Simulation summary

[DFT (r2SCAN)] low-density a-InGaZnO4 (ρ = 5.24 g/cm³), O atom (bonded to 1 In, 1 Ga and 2 Zn; 2.67 Å from the defect) at interstitial H (charge +1; as a hydroxyl; nearest metals Ga at 2.4 Å, Zn at 2.4 Å, In at 3.1 Å, Ga at 3.3 Å and Ga at 3.3 Å) (remark: not checked against measurements; a learned potential made the glass; without the cell's charged background, about 0.2 eV higher per unit of positive charge; with the core hole its sign may differ): initial-state O 1s binding-energy shift (relative to its element's mean in the defect-free film) = 0.00 eV, initial-state O 1s binding-energy shift (relative to the same atom without the defect) = 0.09 eV